Crystal & Case & Theory & Remark & Surface segregation energy of a substitutional solute from bulk Al$_{3}$Sc onto the Al$_{3}$Sc fracture surface (< 0 when bound) [eV] \\
\hline
Mn_Sc at the CSL interface between Al$_{3}$Sc(111) and bilayer graphene & one solute atom per 0.87 nm², matched at 3:16 surface cells, rotated by 30°, graphene strained by 1.8% and 1.8% & r²SCAN+rVV10 & not checked against measurements; an idealized interface, with no sites tried inside the graphene & -0.56 \\